Computed values

crystal; system; theory; remark; result
(O2)_i in amorphous In–Ga–Zn–O (In:Ga:Zn = 2:1:3); at a site beside a void where it rests at charge 0 as a triplet O2 molecule, O–Zn bonds of 2.28 Å and 2.19 Å, Fermi level at the conduction band minimum, against O2 gas; HSE06 (relaxed in HSE06); "a learned potential made the glass; not checked against measurements, and a related check on crystals missed; without dispersion; one site in one model"; "formation energy (charge -1) 0.38 eV; formation energy (charge -2) -0.14 eV"
Co(CO) adsorbed on the Al(CH3)-precovered (6.6 nm⁻²), Al/Co-terminated CoAl(110) surface; surface cell area 0.91 nm²; RPBE//rev-vdW-DF2; the same calculation in rev-vdW-DF2 missed its lab check on clean surfaces; "formation energy (against Co(s), CH4(g), H2O(g) and H2(g)) 1.39 eV; change in adsorption energy from the clean surface (positive if weaker) -0.72 eV"